Calculated properties

NiMgSrH$_{4}$ (space group P2$_{1}$3, no. 198) by r2SCAN meta-GGA → wavenumber of the most intense Raman band 515 1/cm, % of total integrated Raman intensity in the dominant peak 22, Raman scattering efficiency S of the strongest mode 1500 ×10⁻⁹ per cm per sr, spectrally integrated Raman efficiency (all bands) 6600 ×10⁻⁹ per cm per sr, mean optical dielectric constant 6.35